Calculated properties

Mg6Pd8ZnCd [Cmmm] / optPBE-vdW / DOS near E_F (about ±0.4 eV) 0.295 states/eV per atom
W2MoSiC4 [P3m1], ordering with P3m1 symmetry, 20% of pairs unlike / DFT-PBEsol / DOS near E_F (about ±0.4 eV) 0.500 states/eV per atom
Ag2Zn5Al [Pbam], under biaxial strain of +3% in the (010) plane, other dimensions fixed / r²SCAN-L / DOS near E_F (about ±0.4 eV) 0.306 states/eV per atom
BaScP2O8 [P-3m1] / PBEsol+SOC / DOS near E_F (about ±0.4 eV) 0.659 states/eV per atom
NpNi2 [R-3m] / DFT (LDA) / DOS near E_F (about ±0.4 eV) 1.942 states/eV per atom / maximum local spin moment 2.742 μB
Ba4Co4SiGe3 [I4mm], +1% equibiaxial strain in (001) / DFT-PBEsol / DOS near E_F (about ±0.4 eV) 0.816 states/eV per atom / strain energy per atom 1.463 meV per atom / avg. in-plane stress (+ = tension) 0.896 GPa
Sc7Ge2Te2 [Imm2], uniaxial strain ∥ [001]: +1.5% / DFT-r2SCAN / DOS near E_F (about ±0.4 eV) 0.870 states/eV per atom / strain energy per atom 0.989 meV per atom / uniaxial stress (tension positive) 1.177 GPa
Ge10Sn3SiC2 [Cm], uniaxial strain ∥ [010]: +3.6% / DFT-PBEsol / DOS near E_F (about ±0.4 eV) 0.217 states/eV per atom / strain energy per atom 7.599 meV per atom / uniaxial stress (tension positive) 3.124 GPa
SnSi6C3Ge4 [Cm] / DFT (LDA) / DOS near E_F (about ±0.4 eV) 0.185 states/eV per atom
SrAuIn [Pnma], +1.5% biaxial strain in the (001) plane / DFT-r2SCAN / DOS near E_F (about ±0.4 eV) 0.478 states/eV per atom / strain energy per atom 1.967 meV per atom / avg. in-plane stress (+ = tension) 0.776 GPa
Ru2Co3Si10 [R-3m], at 2.5 gigapascals / vdW-DF-C09 / DOS near E_F (about ±0.4 eV) 0.385 states/eV per atom
CuInSbO4 [Imma] / LDA+U / DOS near E_F (about ±0.4 eV) 0.226 states/eV per atom
TiCoNiAl [P4222] / DFT-PBEsol / DOS near E_F (about ±0.4 eV) 0.833 states/eV per atom
ordered Ta2.75Nb0.25Cr [Pm-3m], uniaxial strain ∥ [111]: -1% / MS-B86bl / DOS near E_F (about ±0.4 eV) 1.206 states/eV per atom
Mn2AlSi [I4/mmm], spins alternating (001) planes / r²SCAN-L / DOS near E_F (about ±0.4 eV) 0.538 states/eV per atom / spin polarization P close to the Fermi level 14.51 % / maximum local spin moment 2.498 μB
Hf3Zr5C4S2O2 [Pm] / WC / DOS near E_F (about ±0.4 eV) 0.284 states/eV per atom